Gd$_2$MgHfO$_6$ (space group P2$_1$/m), (121) face by band alignment (HSE06, as a correction to r2SCAN) (remark: about 1.3 eV less on a face of like energy) => barrier for holes from GaAs by HSE06 2.02 eV, limiting barrier from GaAs by HSE06 at the most stable face 2.02 eV